DFT results

orthorhombic Sb2Se3 (No. 62) | PET-OMat-S+D3(BJ) (machine-learned potential) | formation energy -0.27 eV/atom; vs experiment: formation enthalpy = -0.265 eV/atom (298 K, high-temperature calorimetry)
HfTi6SiC4 (No. 187), neutral missing Ti atom (site 2 of 3), 48-atom cell | PBEsol | density of states within about 0.4 eV of the Fermi level 0.452 states/eV per atom